We ran PBEsol on Ca-Hf co-doped wurtzite AlN with 16.7% Ca and 16.7% Hf on the cation sites ((0001) film under 0% biaxial strain, one quasirandom Al32Ca8Hf8N48 supercell, lowest of the unconstrained polarization-reversal paths found, 48 f.u. reversed) (remark: not checked against measurements) and found that its switching barrier is 39.1 meV per formula unit.
When V_Ge near the pseudomorphic Ge/Si(001) interface (in Ge, d = 5.1 Å from interface 1, site CN = 4 (Ge), E_F − E_V(Ge) = 0, referenced to Ge) is calculated with HSE06 (remark: one site in one model; not checked against measurements), the formation energy (charge 0) is 1.71 eV, the formation energy (charge -1) is 1.78 eV and the formation energy (charge -2) is 2.06 eV.
When polar o-HfO2 co-doped on the cation sublattice with Sr (3.12%) and Nb (6.25%) (stress-free, Hf29Nb2SrO64 SQS supercell, one configuration) is calculated with HSE06, the mean static permittivity (at fixed strain) is 22.5, the static permittivity along the long axis a (at fixed strain) is 19.7, the static permittivity along b (at fixed strain) is 24.8 and the static permittivity along the polar axis c (at fixed strain) is 23.0.
We ran RPBE on r²SCAN geometries on solute Ir atoms in nickel monosilicide (NiSi) in #62 (rich limits from the elemental reference phases or the onset of spontaneous vacancy formation, neglecting secondary compound phases) (remark: the same calculation in r2SCAN missed its lab check) and found that its equilibrium activation energy of diffusion by Ni vacancies, from its most stable site (Ni-rich) is 4.51 eV and its equilibrium activation energy of diffusion by Ni vacancies, from its most stable site (Si-rich) is 3.59 eV.
We ran LC-ωPBE-D3(BJ)/SMD//B3LYP-D4 on attack by H2O2, with retention of its O–O bond, that ruptures the Al–O bond of an AlF2(H2O)-OAl(OH)2(H2O) cluster representing Al2O3 in aqueous medium (microsolvated by 3 extra waters, 1 mol/L etchant, metal binds the entering ligand first) (remark: this method missed its lab check; includes the metal's uptake of water; the metal may hold too few waters; forms with a further bridge, which can be much lower, were left out) and found that its Gibbs energy of the reactant complex relative to the separated reactants (25 °C) is -32.3 kJ/mol, its Gibbs energy of the first intermediate relative to the separated reactants (with the bond whole and a new group other than water on the metal, 25 °C) is -24.6 kJ/mol, its Gibbs energy of the second transition state relative to the separated reactants (2 H transfers, 25 °C) is -1.9 kJ/mol, its Gibbs energy of the second intermediate relative to the separated reactants (with the bond whole and a new group other than water on the metal, 25 °C) is -18.0 kJ/mol and its Gibbs energy of the third transition state relative to the separated reactants (Al-O breaks, 25 °C) is 30.2 kJ/mol.
When a N interstitial neighboring Mn substituting for Ga (N_i–Mn_Ga) in gallium nitride (GaN) (charge 0, spin 5/2, about C1 symmetry, nucleus: Ga with 4 N at 1.93 to 1.96 Å, 3.1 Å from the atom with the most spin) is calculated with HSE06 (remark: a state with opposed spins is lower; not HSE06's ground state), the quadrupole coupling eQVzz/h of ⁶⁹Ga is 6.43 MHz, the field-gradient asymmetry η is 0.82, the net spin on the atom (in its Voronoi cell) is 0.006 electrons, the net s spin on the atom (in its PAW sphere) is 0.003 electrons, the net p spin on the atom (in its PAW sphere) is 0.003 electrons and the net d spin on the atom (in its PAW sphere) is 0.002 electrons.
We ran rev-vdW-DF2 on CH3C(O)2CHC(CH3)O* on Ir(100) and found that its shortest bond from adsorbate C to surface Ir is 2.12 Å, its shortest bond from adsorbate O to surface Ir is 1.98 Å, its longest C-C bond length within the adsorbate is 1.55 Å and its longest C-O bond length within the adsorbate is 1.51 Å.
We ran PW6B95-D3(BJ)//ωB97X-D3(BJ) on the product complex of the gas-phase ligand exchange Ti(N(CH3)2)3Cp + AlCl3 → Ti(N(CH3)2)3Cl + AlCpCl2 (2S+1 = 1) (remark: not checked against measurements) and found that its enthalpy at 298 K relative to the separated reactants is -55.8 kJ/mol.
We ran HISS on P on O's site in wurtzite ZnO in P63mc (net spin 0 μB at charge +7 and 1 μB at charge +6) (remark: it has rearranged away from the named sites; the same atoms are lower as another defect; an unsure charge correction; from an extrapolated curve; such values missed their lab check) and found that its relaxation energy (charge +6, from the geometry of charge +7) is 1.29 eV.
We ran LAK on r²SCAN geometries on an In atom (bonded to 6 O; 3.18 Å from the defect) at an O vacancy (charge +2; the missing O was bonded to 3 In; nearest metals In at 2.3 Å, In at 2.5 Å, In at 2.8 Å, In at 3.2 Å and In at 3.2 Å) in amorphous In-Zn oxide (In:Zn = 5:1) (remark: such values missed their lab check, which had only other elements; a learned potential made the glass) and found that its quadrupole coupling C_Q of ¹¹⁵In is -163 MHz.
When a C atom (in C6H18N3Ti; bonded to 3 H and N; one of 6 alike) of the adsorbed product of the step O-H* + Ti(NMe2)4 → O-Ti(NMe2)3* + HNMe2 on OH-terminated 4H-SiC(0001) (one OH per surface Si atom) (at a coverage of 1.02/nm²) is calculated with r²SCAN+rVV10 (remark: an idealized termination; the product may have lower forms), the shortest bond length C-H is 1.09 Å, the longest bond length C-H is 1.10 Å, the bond length C-N is 1.45 Å and the height above the adsorbate-free surface's top heavy atom is 2.8 Å.
We ran r²SCAN on vanadium disilicide (VSi2) in #180 (C40-type structure, tensile axis [10-10], uniaxial stress state) and found that its transverse strain (along [-12-10], at 15% tensile strain) is -1.9 %, its transverse strain (along [-12-10], at 17.5% tensile strain) is -2.1 % and its transverse strain (along [-12-10], at 20% tensile strain) is -2.0 %.
When the reaction Rh(MeCp)(chd)* → Rh(cyclo[CH2CHCHCHCHCH])(MeCp)* + H* on Rh(111) precovered with 7.6 O per nm² (1.57 nm² cell, chd: 1,3-cyclohexadiene) is calculated with harmonic transition-state theory on optB88-vdW//rev-vdW-DF2 (remark: the same calculation in rev-vdW-DF2 missed its lab check on clean surfaces' barriers; the layer has a lower arrangement that the search missed; the layer rearranges into a higher form than its reference, and a lower one may exist; the search may have missed a lower arrangement of the layer; any barrier to entering the layer is left out; may be too fast, as any rise to the separated fragments isn't counted), the log10 of the reaction probability per collision from the gas (300 °C, if the layer doesn't block it) is 0.0.
We ran r²SCAN on C_O with added H near the a-HfO2/a-InGa3Zn2O8 interface (1.9 Å into the a-InGa3Zn2O8 from interface 1) (remark: one site in one model; includes a wider rearrangement of the stack; the passivant doesn't stay bonded at the defect; not checked against measurements) and found that its binding energy (positive if bound) relative to a free H atom (charge +4 before and after) is 1.01 eV and its binding energy (positive if bound) relative to a free H atom (charge +2 before and after) is 1.07 eV.
We ran transition-state theory with Eckart tunneling on r²SCAN-D4//ωB97X-D3(BJ) on the gas-phase ligand-exchange reaction CoCl2 + SiH(CH3)3 → CoHCl + SiCl(CH3)3 (remark: not checked against measurements) and found that its log10 of the rate constant in cm³ molecule⁻¹ s⁻¹ (100 °C, high-pressure limit) is -18.7, its log10 of the rate constant in cm³ molecule⁻¹ s⁻¹ (200 °C, high-pressure limit) is -17.6, its log10 of the rate constant in cm³ molecule⁻¹ s⁻¹ (300 °C, high-pressure limit) is -16.9 and its log10 of the rate constant in cm³ molecule⁻¹ s⁻¹ (400 °C, high-pressure limit) is -16.4.
When a surface Ta atom (bonded to 5 N, and to F of the adsorbate; 0.5 Å below the adsorbate-free surface's top heavy atom) beside reacted CF3 (split into CF2 (on Ta) and F (on Ta)) on clean, distorted cubic TaN(100) surface (at a coverage of 0.65/nm²) is calculated with RPBE ΔSCF on r²SCAN+rVV10 geometries (remark: its lab check passed, but had no case like this; the thin slab distorts; the surface is metastable, as it has a lower form; the slab is probably too thin, so it may be 0.4 eV off; other products may be lower), the core-level Ta 4f7/2 binding-energy shift (relative to the substrate's own line) is 0.24 eV.
When monoclinic (P21/c) ZrO2 with Lu on 6.25% of the cation sites and compensating vacancies on 1.56% of the O sites (clamped to the polar phase's (001) plane at 0% biaxial strain, in its own lowest orientation, one quasi-random Zr30Lu2O63 cell) is calculated with PBEsol (remark: not checked against measurements), the energy relative to the polar Pca21 film is -41.2 meV per formula unit.
We ran r²SCAN on Hf0.5Zr0.5O2 in the polar orthorhombic phase (space group Pca2_1, No. 29) with uncompensated V_O on 1.56% of O sites (lattice-matched to the polar phase's (111) plane under -2% biaxial strain, own minimum-energy orientation, cation disorder from a single Hf16Zr16O63 SQS) (remark: not checked against measurements) and found that its shortest edge of the pseudocubic cell is 5.025 Å, its middle edge of the pseudocubic cell is 5.035 Å and its longest edge of the pseudocubic cell is 5.217 Å.
We ran r²SCAN on HSE06 geometries on Sr on Hf's site next to W on Hf's site in HfZrO4 in Pc (polar orthorhombic phase, Hf and Zr in alternate (001) planes, charge +1, spin 1/2, about C1 symmetry, nucleus: Hf with 7 O at 2.03 to 2.27 Å, 2.08 Å from the atom with the most spin) (remark: this charge is never the stable one; the isotropic part lacks core polarization) and found that its isotropic ¹⁷⁷Hf hyperfine coupling a is -22.9 MHz and its axial ¹⁷⁷Hf hyperfine coupling b (A∥ = a + 2b) is -0.79 MHz.
When the aqueous cleavage of the Si-H bond of Si-H at a corner of a ten-atom cage cut from silicon and capped with H, as on a (111) face (a cluster model of silicon) by NH2O⁻ (extra explicit waters: 3, etchant: 1 M, mechanism: associative) is calculated with ωB97M-V/SMD//B3LYP-D4 (remark: this method missed its lab check), the gas-phase electronic part of the Gibbs energy barrier at 25 °C is -8.5 kJ/mol, the continuum solvation part of the Gibbs energy barrier at 25 °C is 58.7 kJ/mol, the zero-point part of the Gibbs energy barrier at 25 °C is -2.5 kJ/mol, the thermal enthalpy part of the Gibbs energy barrier at 25 °C is 1.4 kJ/mol and the entropic (-TΔS) part of the Gibbs energy barrier at 25 °C is 53.0 kJ/mol.
When a surface O atom (bonded to 2 H and 2 La; donating 2 H bonds to O; 0.2 Å above the adsorbate-free surface's top heavy atom) beside reacted SiH2I2 (split into H2ISi (on O) and I (on La)) on hydroxylated (0001) surface of hexagonal La2O3 with 10.0 OH groups per nm² (at a coverage of 0.83/nm²) is calculated with r²SCAN ΔSCF on r²SCAN+rVV10 geometries (remark: its lab check passed, but had no case like this; one of several forms of this termination; the surface is metastable, as it has a lower form; other products may be lower; a little less sure, as it converged slowly), the core-level O 1s binding energy (from the vacuum level of the adsorbate-free surface, calibrated to one measured line) is 536.15 eV.
When the reaction O-SiHCl2* + H2O → O-SiHCl(OH)* + HCl (co-reactant's ligand exchange; following O-H* + SiHCl3 → O-SiHCl2* + HCl; the grafted Si is bonded to one O of the surface) on a-InGaZnO4 with 6.9 OH/nm² (slab model with a 1.16 nm² lateral cell) is calculated with transition-state theory on rev-vdW-DF2//r²SCAN+rVV10 (remark: r2SCAN+rVV10 missed its lab check on barriers; a higher saddle may lie on the way; a lower path may exist; one patch of a glass that a learned potential made), the log10 of the rate of crossing the barrier in s⁻¹ (from the gas at 1 Torr, per free site, 100 °C) is -6.0, the log10 of the rate of crossing the barrier in s⁻¹ (from the gas at 1 Torr, per free site, 200 °C) is -4.5, the log10 of the rate of crossing the barrier in s⁻¹ (from the gas at 1 Torr, per free site, 300 °C) is -3.6, the log10 of the rate of crossing the barrier in s⁻¹ (from the gas at 1 Torr, per free site, 400 °C) is -2.9, the log10 of the rate constant of crossing the barrier in s⁻¹ (from the adsorbed state, 100 °C) is -3.8 and the log10 of the rate constant of crossing the barrier in s⁻¹ (from the adsorbed state, 200 °C) is -0.5.
We ran LAK + Landauer transport on N at the Σ11 (332)[1-10] symmetric tilt grain boundary in fcc Cu (interstitial segregant, 0.83 atoms/nm² of boundary) (remark: the same calculation in r2SCAN missed its lab check on pure metals' clean boundaries; may not be converged) and found that its specific resistance added to the clean boundary's is 0.098 fΩ m², its specific resistance is 0.284 fΩ m², its mean electron reflection probability is 24.2 % and its Landauer conductance per area is 0.8494 ×10¹⁵ S/m².
We ran harmonic transition-state theory on r²SCAN+rVV10//rev-vdW-DF2 on the reaction NiCl2* → NiCl* + Cl* on Al/Ni-terminated NiAl(110) precovered with 12.8 Al per nm² (0.94 nm² cell) (remark: the same calculation in rev-vdW-DF2 missed its lab check on clean surfaces' barriers; the surface itself rearranges) and found that its log10 of the backward rate constant in s⁻¹ (300 °C, per site at unit coverages) is 8.4.